Calculated properties

* Ge₄N₄OS (Cm, No. 8), uniaxial [010] strain of +2%: HSE06@PBE computed bandgap energy 4.0 eV